Simulation summary

We ran r²SCAN on Fe3Ni3Ga2 [Pmmm] and found that its Bader volume averaged over Fe sites is 11.2 Å^3, its Bader volume averaged over Ni sites is 12.1 Å^3 and its Bader volume averaged over Ga sites is 12.2 Å^3.
We ran r²SCAN on Li2ZrF6 [C2/c] and found that its Bader volume averaged over Li sites is 2.9 Å^3, its Bader volume averaged over Zr sites is 9.5 Å^3 and its Bader volume averaged over F sites is 12.7 Å^3.
We ran r2SCAN+rVV10 on orthorhombic Cl3 Cs2 Na1 [Cmcm, orthorhombic] and found that its Bader volume averaged over Cs sites is 37.2 Å^3, its Bader volume averaged over Na sites is 9.9 Å^3 and its Bader volume averaged over Cl sites is 38.3 Å^3.
We ran r2SCAN+rVV10 on monoclinic Au2 Ca1 Cl8 [C2/c, monoclinic] and found that its Bader volume averaged over Ca sites is 13.2 Å^3, its Bader volume averaged over Au sites is 20.0 Å^3 and its Bader volume averaged over Cl sites is 30.0 Å^3.
We ran r²SCAN on HfTi3Al3 [P63/m] and found that its Bader volume averaged over Hf sites is 18.0 Å^3, its Bader volume averaged over Ti sites is 14.3 Å^3 and its Bader volume averaged over Al sites is 19.3 Å^3.
When monoclinic Ge4 Ta3 Zr2 [P2_1/c, monoclinic] is calculated with r²SCAN, the Bader volume averaged over Zr sites is 15.0 Å^3, the Bader volume averaged over Ta sites is 16.0 Å^3 and the Bader volume averaged over Ge sites is 19.7 Å^3.
When monoclinic F8 Ra2 U1 [C2/m, monoclinic] is calculated with r2SCAN+U, the Bader volume averaged over Ra sites is 25.9 Å^3, the Bader volume averaged over U sites is 16.5 Å^3 and the Bader volume averaged over F sites is 14.3 Å^3.
When triclinic C14H12O4S8 [P-1, triclinic] is calculated with r2SCAN+rVV10, the Bader volume averaged over C sites is 8.3 Å^3, the Bader volume averaged over H sites is 6.4 Å^3, the Bader volume averaged over O sites is 13.8 Å^3 and the Bader volume averaged over S sites is 25.0 Å^3.
We ran r²SCAN on Zr2CoP2 [P63/mmc] and found that its Bader volume averaged over Zr sites is 13.3 Å^3, its Bader volume averaged over Co sites is 12.4 Å^3 and its Bader volume averaged over P sites is 20.4 Å^3.
When tetragonal Bi1 Pd7 Sb2 [I4/mmm, tetragonal] is calculated with r²SCAN, the Bader volume averaged over Pd sites is 18.3 Å^3, the Bader volume averaged over Bi sites is 19.4 Å^3 and the Bader volume averaged over Sb sites is 18.9 Å^3.
When orthorhombic Ag5 Au6 Ga1 [Cmmm, orthorhombic] is calculated with r²SCAN, the Bader volume averaged over Ag sites is 15.8 Å^3, the Bader volume averaged over Au sites is 19.1 Å^3 and the Bader volume averaged over Ga sites is 13.5 Å^3.
We ran r2SCAN+rVV10 on monoclinic Rb1 Te3 U1 Zn1 [P2_1/m, monoclinic] and found that its Bader volume averaged over Rb sites is 29.2 Å^3, its Bader volume averaged over Zn sites is 16.3 Å^3, its Bader volume averaged over U sites is 24.1 Å^3 and its Bader volume averaged over Te sites is 47.2 Å^3.